r2SCAN predicts that the (010) surface of Ba3Al4O9 in P-1 (ending in O over 2 Al, from the bulk band edges) has an ionization potential (IP) of 5.77 eV. r2SCAN predicts that the (-311) face of triclinic Y11Gd5O24 in P1, no. 1 (top layer 3 O, then 3 O, 3 O, 3 O and Gd2Y4, from the bulk band edges) has an ionization potential (IP) of 5.94 eV. HSE06 predicts that the (010) face of monoclinic Sr2IrO8H8 in P21/c, no. 14 (top layer H, then O, from the bulk band edges) has an ionization potential (IP) of 5.28 eV. r2SCAN gives the (10-1) surface of Hf3ZrO8 in P1 (ending in 2 O over O and Zr, from the bulk band edges) an ionization potential (IP) of 6.26 eV. HSE06 gives the (10-1) face of monoclinic Bi3AsS6 in P21/m, no. 11 (top layer S, then Bi, from the bulk band edges) an ionization potential (IP) of 5.90 eV. r2SCAN+rVV10 predicts that the (11-1) surface of Ba5CrN5 in C2/m (ending in N over 2 Ba, from the bulk band edges) has an ionization potential (IP) of 2.64 eV. r2SCAN+rVV10 predicts that the (001) face of monoclinic Tl2Te3 in C2/c, no. 15 (top layer half a layer of Te, then Te and Tl, from the bulk band edges) has an ionization potential (IP) of 4.76 eV. r2SCAN predicts that the (10-10) face of hexagonal CuY3GeS7 in P63, no. 173 (top layer half a layer of Cu, then 2 S, from the bulk band edges) has an ionization potential (IP) of 5.68 eV. r2SCAN gives the (11-20) face of rhombohedral KAsF6 in R-3, no. 148 (top layer F, then F and F, from the bulk band edges) an ionization potential (IP) of 10.20 eV. HSE06 predicts that the (001) surface of C2H3KS3 in P21/c (ending in H over S, from the bulk band edges) has an ionization potential (IP) of 5.77 eV. HSE06 predicts that the (10-1) face of triclinic C8H18Cu3N12O6S2 in P-1, no. 2 (top layer N, then CuHO, from the bulk band edges) has an ionization potential (IP) of 6.89 eV. HSE06 predicts that the (010) face of monoclinic C16H17ClO2Sn in Cc, no. 9 (top layer H, then H (out of HC), C2Cl (out of HC4Cl), H (out of H2C), C (out of HC2), HC, HC, HC (out of HC2), HC (out of H2C), O, H, HC2 (out of HC4Cl), H3C, C (out of HC), H and Sn, from the bulk band edges) has an ionization potential (IP) of 6.88 eV. HSE06 predicts that the (010) surface of NaLiCO3 in P1 (ending in Li over Li and O, from the bulk band edges) has an ionization potential (IP) of 6.29 eV. HSE06 gives the (101) surface of CuRuF7 in Imma (ending in 2 F over 2 F and 2 F, from the bulk band edges) an ionization potential (IP) of 10.51 eV. r2SCAN+rVV10 gives the (110) face of cubic ordered Mg0.75Cd0.25Te in P-43m, no. 215 (top layer Mg2Te2, then MgCdTe2, from the bulk band edges) an ionization potential (IP) of 5.96 eV. r2SCAN+rVV10 predicts that the (201) face of orthorhombic VAg3Se2S2 in Cmm2, no. 35 (top layer Se, then Se and 3 Ag, from the bulk band edges) has an ionization potential (IP) of 5.74 eV. r2SCAN gives the (001) face of monoclinic UO8I2 in P21/c, no. 14 (top layer O, then I, half a layer of O and O, from the bulk band edges) an ionization potential (IP) of 7.15 eV. r2SCAN gives the (210) face of monoclinic RbBa2N15 in P2/c, no. 13 (top layer 3 N, then 2 N, 3 N and RbBa2N3, from the bulk band edges) an ionization potential (IP) of 5.96 eV. r2SCAN gives the (010) face of monoclinic Hf4Ca4O11 in Pm, no. 6 (top layer Ca2O, then 2 O, from the bulk band edges) an ionization potential (IP) of 2.90 eV. HSE06 predicts that the (101) face of tetragonal CrSrF4 in I4/mcm, no. 140 (top layer F, then Sr, from the bulk band edges) has an ionization potential (IP) of 4.64 eV. HSE06 gives the (010) face of orthorhombic SnAg2GeS4 in Pmn21, no. 31 (top layer 2 S, then 2 Ag, from the bulk band edges) an ionization potential (IP) of 5.91 eV. r2SCAN predicts that the (010) surface of In2Mo3O12 in Pbcn (ending in 4 O over Mo and 2 Mo, from the bulk band edges) has an ionization potential (IP) of 10.05 eV. HSE06 predicts that the (100) face of orthorhombic Ba2Ge in Pnma, no. 62 (top layer Ba, then Ba and 2 Ge, from the bulk band edges) (remark: The ionisation energy lies outside the usual range, so it may be wrong) has an ionization potential (IP) of 1.86 eV. r2SCAN+rVV10 gives the (015) face of orthorhombic ordered Cd0.5Zn0.5Se in Pnma, no. 62 (top layer CdSe, then Se, from the bulk band edges) an ionization potential (IP) of 5.41 eV. HSE06 gives the (10-1) face of monoclinic MoLa2CaO6 in P21/c, no. 14 (top layer O, then O and O, from the bulk band edges) an ionization potential (IP) of 3.83 eV. r2SCAN predicts that the (110) face of cubic Lu2O3 in Ia-3, no. 206 (top layer Lu4O6, then O, from the bulk band edges) has an ionization potential (IP) of 5.00 eV. r2SCAN gives the (103) face of orthorhombic V2Sr3H2O5 in Immm, no. 71 (top layer H, then Sr and VO, from the bulk band edges) an ionization potential (IP) of 3.43 eV. r2SCAN gives the (110) face of orthorhombic CdSiAsP in I212121, no. 24 (top layer As, then CdSi, from the bulk band edges) an ionization potential (IP) of 5.34 eV. HSE06 predicts that the (132) face of tetragonal BeCd4S5 in I-4, no. 82 (top layer S, then Cd4BeS3, from the bulk band edges) has an ionization potential (IP) of 6.73 eV. HSE06 predicts that the (100) face of tetragonal MgTe in P42/mnm, no. 136 (top layer Mg, then Te, from the bulk band edges) has an ionization potential (IP) of 6.65 eV. HSE06 predicts that the (10-10) face of hexagonal Tl3AsO4 in P63, no. 173 (top layer Tl, then O and Tl, from the bulk band edges) has an ionization potential (IP) of 5.81 eV. r2SCAN+rVV10 gives the (001) surface of C2H10CdCl4N2 in P21/c (ending in HCl over H, from the bulk band edges) an ionization potential (IP) of 7.13 eV.